First-principles data

1. ordered Sn0.25Ge0.75Te (R-3m), +1.6% biaxial strain in the (10-10) plane: GGA-PBEsol unit-cell parameter a 4.219 Å, c-axis lattice parameter 42.36 Å, ρ_calc 6.377 g/cm³, avg. NN distance rNN 2.991 Å, shortest Ge nearest-neighbour distance 2.969 Å, longest Ge bond length in the first coordination shell 2.992 Å
2. ordered Ga1.5Al0.5O3 (Cm), -2% uniaxial strain along [010]: GGA-PBEsol unit-cell parameter a 12.33 Å, length of lattice vector b 2.964 Å, c-axis lattice parameter 5.765 Å, ρ_calc 5.381 g/cm³, avg. NN distance rNN 1.833 Å, shortest Al nearest-neighbour distance 1.777 Å
3. Cs2PbSnCl6 (P4/mmm): GGA-PBEsol unit-cell parameter a 5.577 Å, c-axis lattice parameter 11.14 Å, ρ_calc 3.855 g/cm³, avg. NN distance rNN 3.001 Å
4. WTi2VO8 (Pmmm), -0.5% uniaxial strain along [100]: GGA-PBE unit-cell parameter a 2.909 Å, length of lattice vector b 6.608 Å, c-axis lattice parameter 6.736 Å, ρ_calc 5.879 g/cm³, avg. NN distance rNN 1.967 Å, shortest O nearest-neighbour distance 1.949 Å